DFT results

* reaction Cu(P(CH3)3)(acac)* → Cu(acac)* + P(CH3)3* on Al-terminated θ-CuAl2(001) precovered with 16.4 H per nm², 1.83 nm² cell, acac: acetylacetonate: rev-vdW-DF2 (remark: this method missed its lab check on clean surfaces' barriers; the saddle has no imaginary mode on a rigid slab; the surface itself rearranges; the layer rearranges into a higher form than its reference, and a lower one may exist; may include a further rebuilding of the surface) apparent activation energy relative to the gas-phase reactant -1.18 eV
* hydroxylated α-Al<sub>2</sub>O<sub>3</sub>(0001) slab bearing 15.3 bridging OH per square nanometer of surface, band of the Al-O stretch of OH bonded to two Al (mixed with the bend of OH bonded to two Al; one mode per cell) at the reacting site after the step O-H* + (O)2HfCl2* → (O)3HfCl* + HCl (earlier: HfCl4 binds at O-H and loses Cl as HCl, then the grafted group loses Cl as HCl to another O-H), 1.4 nm² cell: PBEsol (remark: not checked against measurements; the product may have lower forms; less sure, as it couples to atoms that were held) infrared band strength per cell for out-of-plane polarisation 11 km/mol